Simulation summary

| Crystal | Space group | Case | Functional | Computed widest DOS gap near the Fermi level E_F [eV] | Computed occupied-unoccupied gap [eV] |
|---|---|---|---|---|---|
| Zn3Se2Te | P3m1, trigonal | - | DFT-HSE06 | 1.536 | 1.536 |
| AgHg2GaSe4 | I-42m, tetragonal | Vac_Hg^0 defect, 32-atom supercell | DFT-HSE06 | 0.820 | 0.000 |